Computed values

Bi on the Sn site (site 2 of 3) in CaNb6Sn6 (P6/mmm, hexagonal) (1 in 18) was studied in rev-vdW-DF2 (remark: doubtful: it includes the strain energy of another functional's geometry), where its substitution energy equals 0.35 eV.

Within r2SCAN+SOC, Sn on the Sb site (site 4 of 7) in In5Al3PSb7 (Pm, monoclinic) (1 in 14) (remark: doubtful: it includes the strain energy of another functional's geometry) is found to have a substitution energy of 0.97 eV.

Ga on the Ag site in PtAg3 (Pm-3m, cubic) (1 in 24) was studied in optB86b-vdW (remark: doubtful: it includes the strain energy of another functional's geometry), where its substitution energy equals -1.18 eV.

Within HSE06+D3(BJ), Li on the Si site in orthorhombic SiSe2 (Ibam, orthorhombic) (1 in 12) (remark: doubtful: it includes the strain energy of another functional's geometry) is found to have a substitution energy of 2.84 eV.

Bi substituting for Cd (site 1 of 2) in CdHg2Te3 (Pm) (1 in 4) was studied in r2SCAN+SOC (remark: doubtful: it includes the strain energy of another functional's geometry), where its substitution energy equals 2.00 eV.

As on the O site in cubic perovskite BaMoO3 (1 in 24) was studied in HSE06 (remark: doubtful: the cell isn't fully relaxed), where its substitution energy equals 6.81 eV.

Sb on the Se site (2-fold site) in Ag2TeSe4 (Pbam, orthorhombic) (1 in 16) was studied in r2SCAN+SOC (remark: doubtful: it includes the strain energy of another functional's geometry), where its substitution energy equals -0.44 eV.

Mo on the Ta site (site 3 of 3) in Ta3WO6 (R3, rhombohedral) (1 in 12) was studied in HSE06 (remark: doubtful: the cells may differ in a second way, such as a distortion that only some of them made, so their differences needn't come from the stated change), where its substitution energy equals -1.11 eV.

Within r²SCAN, Cd on the In site (site 2 of 2) in ScIn2GaN4 (R3m, rhombohedral) (1 in 8) is found to have a substitution energy of 1.77 eV.

Ge on the Sn site (site 3 of 3) in Ca2Ag3AlSn4 (C222, orthorhombic) (1 in 12) was studied in PET-OMat-S (machine-learned potential), where its substitution energy equals -0.08 eV.

Within TM, Ti substituting for Mo in MoIr3 (P63/mmc) (1 in 6) (remark: doubtful: it includes the strain energy of another functional's geometry) is found to have a substitution energy of -1.82 eV.

Si on the Al site (6-fold site) in Sc3Cu2Al7 (C2/m, monoclinic) (1 in 21) was studied in MACE-MPA-0 (machine-learned potential), where its substitution energy equals 0.18 eV.

Se on the Cl site (site 2 of 4) in ordered Ga0.5Al0.5Cl2 (P2_1/c, monoclinic) (1 in 16) was studied in SCAN+rVV10 (remark: doubtful: it includes the strain energy of another functional's geometry), where its substitution energy equals 2.49 eV.

Within HSE06, Cd substituting for Pd (13-fold site) in Pd8SnAs2 (P-1) (1 in 24) (remark: doubtful: it includes the strain energy of another functional's geometry) is found to have a substitution energy of 0.10 eV.

In on the Sn site (site 2 of 3) in HfSn3S8 (Pm, monoclinic) (1 in 6) was studied in rVV10, where its substitution energy equals 0.45 eV.

I substituting for Se in Cu2PSe4 (I-42m) (1 in 20) was studied in PET-MAD-S 1.6 (machine-learned potential), where its substitution energy equals -0.02 eV.